Computed values

With MS-PBEl, we obtain for the (10-10) surface of intermetallic Hf3Ir2RhAl3 [P-62m, No. 189] (6.2 Å thick film) a work function of 3.68 eV.
With optPBE-vdW, we obtain for the (110) surface of intermetallic Ta8Ni [I4/mmm, No. 139] (13.5 Å thick film) a work function of 4.97 eV.
With r2SCAN+D3(BJ), we obtain for the (100) surface of yttrium scandium silicide (YScSi) [I4/mmm, No. 139] (8.3 Å thick film) a work function of 3.29 eV.
Calculations on the (100) surface of ZrCoSi [P4/nmm] (5.6 Å film) with v2-sregTM yield a work function of 3.95 eV.